First-principles data

At the r2SCAN+rVV10 level, Sr2SnSb4 [P-4m2] shows a nearest-neighbour Sn–Sb distance of 2.85 angstrom, a Sb–Sb nearest-neighbor distance of 3.12 angstrom and a nearest-neighbour Sr–Sb distance of 3.41 angstrom.
According to r2SCAN shifted to the HSE06 gap, hexagonal terbium indate [P6_3cm] (remark: 4f levels left out) has an energy at which direct absorption first reaches 1 per micrometre of 3.84 eV, a computed absorption threshold measured from the band-gap energy of 0.31 eV, an energy at which direct absorption first reaches 10 per micrometre of 4.49 eV, an α at 589 nm (direct transitions only) of 0.00 per μm and an ideal solar cell efficiency η (thickness L = 0.5 μm, direct absorption) of 0.2 %.
At the r2SCAN meta-GGA level, copper(II) hexafluorotitanate (CuTiF6) [P-1] shows a stiffness coefficient c11 of 56.4 GPa, a stiffness coefficient c12 of -12.1 GPa, a stiffness coefficient c13 of 22.9 GPa, a stiffness coefficient c22 of 44.9 GPa, a stiffness coefficient c23 of 22.5 GPa and a stiffness coefficient c33 of 88.5 GPa.
At the r2SCAN meta-GGA level, Ti2VSi2 [P4/mbm] shows a Fermi-level DOS projected onto Ti 3d orbitals (per eV per Ti atom) of 0.55, a Fermi-level DOS projected onto V 3d orbitals (per eV per V atom) of 0.70 and a Fermi-level DOS projected onto Si 3p orbitals (per eV per Si atom) of 0.053.